First-principles data

Task: estimate the r2SCAN result for rhombohedral V3C2 (R-3c, rhombohedral).
Answer: elastic shear modulus 130 GPa, Young's modulus 336 GPa, Poisson ratio (ν) 0.30, crystal density 5.78 g/cc, bulk modulus 274 GPa and universal anisotropic index 0.13

Task: estimate the r2SCAN result for tetragonal Li2CuSn2 (I4_1/amd, tetragonal).
Answer: stiffness matrix element C11 104 GPa, stiffness matrix element C12 19.8 GPa, stiffness matrix element C13 39.4 GPa, stiffness matrix element C33 80.5 GPa, stiffness matrix element C44 40.8 GPa and stiffness matrix element C66 23.3 GPa